DFT results

W on the In site in ordered In₀.₂₅Al₀.₇₅As in P4̄3m (ordered phase of the alloy) was studied in DFT-r2SCAN, where its Bader charge of the W atom (defect charge +1) equals 1.01 e.